Calculated properties

| Compound | System | Method | Remark | Result |
|---|---|---|---|---|
| Sc-doped ZnO (P63mc, 6.25% of Zn sites substituted, 2.6×10²¹ cm⁻³) | neutral dopants in a periodic supercell, undoped r2SCAN lattice parameters, without SOC | r2SCAN meta-GGA | not checked against measurements | Fermi level above the conduction band edge 1.708 eV |
| I-doped ZnO (P63mc, 2.78% of O sites substituted, 1.2×10²¹ cm⁻³) | neutral dopants in a periodic supercell, undoped r2SCAN lattice parameters, without SOC | HSE06 on r2SCAN geometries | not checked against measurements | Fermi level above the conduction band edge (undoped host with as many electrons in rigid bands) 1.175 eV; density of states at the Fermi level (undoped host with as many electrons in rigid bands) 1.9e+21 per eV per cm³ |
| R3m InGaZnO$_{4}$ with 25% of the Ga atoms replaced by Sn (3.1×10²¹ cm⁻³) | crystal with separate Ga and Zn layers, neutral dopants in a periodic supercell, undoped r2SCAN lattice parameters, without SOC | TASK on r2SCAN geometries | not checked against measurements; the Fermi level is uncertain | Fermi level above the conduction band edge 1.741 eV |
| R3m InGaZnO$_{4}$ with 11.1% of the In atoms replaced by Zr (1.4×10²¹ cm⁻³) | crystal with separate Ga and Zn layers, neutral dopants in a periodic supercell, undoped r2SCAN lattice parameters, without SOC | TASK on r2SCAN geometries | not checked against measurements | Fermi level above the conduction band edge (undoped host with as many electrons in rigid bands) 1.249 eV; density of states at the Fermi level (undoped host with as many electrons in rigid bands) 2.1e+21 per eV per cm³ |
| InGaZnO$_{4}$ (R3m) with [F_O] = 7.7×10²⁰ cm⁻³ (1.56% of all O sites) | crystal with Ga and Zn in separate layers, periodic array of neutral dopants, site beside 1 Ga and 3 Zn, at the undoped r2SCAN lattice, site symmetry 3m, no spin-orbit coupling | LAK on r2SCAN geometries | not checked against measurements; another form is close in energy, and other methods may prefer it | Fermi level above the conduction band edge 0.965 eV |
| β-Ga$_{2}$O$_{3}$ (space group C2/m) doped with 3.2×10²¹ cm⁻³ Zr (8.33% substitution on the Ga sublattice) | periodically repeated neutral dopants, site with 6 O neighbors, r2SCAN lattice constants of the pristine host, no SOC | r2SCAN meta-GGA | not checked against measurements | Fermi level above the conduction band edge (undoped host with as many electrons in rigid bands) 1.895 eV; density of states at the Fermi level (undoped host with as many electrons in rigid bands) 3.6e+21 per eV per cm³ |
| β-Ga$_{2}$O$_{3}$:Hf (C2/m, [Hf] = 6.3×10²⁰ cm⁻³, on 1.67% of Ga sites) | periodically repeated neutral dopants, site with 6 O neighbors, r2SCAN lattice constants of the pristine host, no SOC | LAK on r2SCAN geometries | not checked against measurements | Fermi level above the conduction band edge (undoped host with as many electrons in jellium) 0.820 eV |
| InGaZnO4 (R3m) with Ge on 6.25% of the Ga sites (7.7×10²⁰ cm⁻³) | crystal with Ga and Zn in separate layers, periodic array of neutral dopants, at the undoped r2SCAN lattice, no spin-orbit coupling | LAK on r2SCAN geometries | not checked against measurements | Fermi level above the conduction band edge (undoped host with as many electrons in jellium) 0.973 eV |
| 4H-SiC (P63mc) with As on 1.56% of the Si sites (7.6×10²⁰ cm⁻³) | periodic array of neutral dopants, site beside 4 C (quasi-cubic), at the undoped r2SCAN lattice, site symmetry 3m, no spin-orbit coupling | HSE06 on r2SCAN geometries | not checked against measurements; another form is close in energy, and other methods may prefer it | Fermi level above the conduction band edge (undoped host with as many electrons in rigid bands) 0.288 eV; density of states at the Fermi level (undoped host with as many electrons in rigid bands) 5.6e+21 per eV per cm³ |
| Se-doped InAs (F-43m, 2.8×10²⁰ cm⁻³, 1.56% of As sites substituted) | periodic impurity array (q = 0), undoped r2SCAN+rVV10 latt. params., w/o SOC | LAK on r2SCAN geometries | not checked against measurements; the sampled k-points may miss some valleys | Fermi level above the conduction band edge (undoped host with as many electrons in jellium) 1.072 eV |
| R3m InGaZnO$_{4}$ with 11.1% of the In atoms replaced by Ge (1.4×10²¹ cm⁻³) | crystal with separate Ga and Zn layers, neutral dopants in a periodic supercell, undoped r2SCAN lattice parameters, without SOC | r2SCAN meta-GGA | not checked against measurements | Fermi level above the conduction band edge (undoped host with as many electrons in jellium) 1.344 eV |
| 3C-SiC (space group F-43m) doped with 1.5×10²¹ cm⁻³ As occupying 3.12% of the C sites | neutral dopants in a periodic supercell, undoped r2SCAN lattice parameters, without SOC | LAK on r2SCAN geometries | not checked against measurements | Fermi level above the conduction band edge (undoped host with as many electrons in rigid bands) 0.627 eV; density of states at the Fermi level (undoped host with as many electrons in rigid bands) 4e+21 per eV per cm³ |
| Al-doped ZnO (P63mc, 2.78% of Zn sites substituted, 1.2×10²¹ cm⁻³) | neutral dopants in a periodic supercell, undoped r2SCAN lattice parameters, without SOC | TASK on r2SCAN geometries | not checked against measurements | Fermi level above the conduction band edge (undoped host with as many electrons in rigid bands) 1.139 eV; density of states at the Fermi level (undoped host with as many electrons in rigid bands) 2e+21 per eV per cm³ |
| 4H-SiC (P63mc) at a substitutional As doping level of 7.6×10²⁰/cm³ (1.56% of C lattice sites) | r2SCAN cell dimensions of the dopant-free crystal, periodic neutral dopants, h site 4-fold coordinated by Si, local point group 3m, spin-orbit effects excluded | LAK on r2SCAN geometries | not checked against measurements; another form is close in energy, and other methods may prefer it | Fermi level above the conduction band edge (undoped host with as many electrons in rigid bands) 0.284 eV; density of states at the Fermi level (undoped host with as many electrons in rigid bands) 5.8e+21 per eV per cm³ |
| Ga-doped ZnO (P63mc, 2.78% of Zn sites substituted, 1.2×10²¹ cm⁻³) | neutral dopants in a periodic supercell, undoped r2SCAN lattice parameters, without SOC | HSE06 on r2SCAN geometries | not checked against measurements | Fermi level above the conduction band edge 1.209 eV |
| 3C-SiC (space group F-43m) doped with 1.8×10²¹ cm⁻³ N occupying 3.7% of the C sites | neutral dopants in a periodic supercell, undoped r2SCAN lattice parameters, without SOC | TASK on r2SCAN geometries | not checked against measurements | Fermi level above the conduction band edge (undoped host with as many electrons in jellium) 0.766 eV |